Calculated properties

gaseous BeBr, name: beryllium monobromide | ωB97X-D3(BJ) | Be–Br separation 1.973 angstrom